{"compound": "Fe2CoPd", "space_group": "P4/mmm", "method": "PBEsol", "net magnetization [μB per atom]": 1.92}
{"compound": "ordered Si1.25Ge1.75P4", "space_group": "P1", "method": "r2SCAN", "average volume per atom [Å3/atom]": 21.2}
{"compound": "WCo2Ni2Si7", "space_group": "R3m", "system": "biaxial ε_∥ = +0.5%, (0001) plane", "method": "SevenNet-l3i5 (machine-learned potential)", "strain energy per atom [meV atom⁻¹]": 0.449, "mean in-plane stress σ_∥ (positive = tensile) [GPa]": 1.081}
{"compound": "GeWO5", "space_group": "Amm2", "method": "r2SCAN", "remark": "doubtful: it includes the strain energy of another functional's geometry", "enthalpy of formation [eV per atom]": -1.84}